Simulation summary

When La₄CuSb₄ [No. 215] (elements: metals) is calculated with r2SCAN (remark: another defect is cheaper), the minimum site-exchange energy of two unlike atoms is 5.53 eV.
When PbFe₆(SO₄)₄(OH)₁₂ [No. 166] is calculated with r2SCAN+U+rVV10, the minimum site-exchange energy of two unlike atoms is 3.58 eV.
When orthorhombic barium digermanide (elements: metals) is calculated with PBEsol (remark: another defect is cheaper), the minimum site-exchange energy of two unlike atoms is 2.51 eV.
We ran r2SCAN on GaRhSe₃ [No. 62] (elements: metals) and found that its minimum site-exchange energy of two unlike atoms is 1.63 eV.
We ran r2SCAN+rVV10 on NaNbTe₂ [No. 160] (remark: another defect is cheaper) and found that its minimum site-exchange energy of two unlike atoms is 4.04 eV.
When Ca2Sn [Pnma] (elements: metals) is calculated with r2SCAN (remark: another defect is cheaper), the minimum site-exchange energy of two unlike atoms is 4.40 eV.
When Cu₃MoAsSe₃ [No. 28] (elements: metals) is calculated with r2SCAN (remark: another defect is cheaper), the minimum site-exchange energy of two unlike atoms is 2.51 eV.
We ran HSE06 on ilmenite-type magnesium metagermanate (elements: metals) and found that its minimum site-exchange energy of two unlike atoms is 1.97 eV.
We ran r2SCAN+rVV10 on NaTaSe2 [P-6m2] (elements: metals) and found that its minimum site-exchange energy of two unlike atoms is 6.30 eV.
When Hf₄Co₇Si₄ [No. 215] (elements: metals) is calculated with r2SCAN, the minimum site-exchange energy of two unlike atoms is 3.00 eV.
When NbCo₄In [No. 216] (elements: metals) is calculated with r2SCAN, the minimum site-exchange energy of two unlike atoms is 0.10 eV.
When ZrMoN2 [Pnma] is calculated with r2SCAN, the minimum site-exchange energy of two unlike atoms is 2.32 eV.
When Ba₃Si₄ [No. 63] (elements: metals) is calculated with r2SCAN (remark: another defect is cheaper), the minimum site-exchange energy of two unlike atoms is 3.37 eV.
We ran r2SCAN on CaOs₂Si₂ [No. 139] (elements: metals) and found that its minimum site-exchange energy of two unlike atoms is 2.68 eV.
We ran HSE06 on Sc₂TiO₅ [No. 36] (elements: metals) and found that its minimum site-exchange energy of two unlike atoms is -0.31 eV.
When Rh₂FeAl [No. 225] (elements: metals) is calculated with r2SCAN, the minimum site-exchange energy of two unlike atoms is 0.27 eV.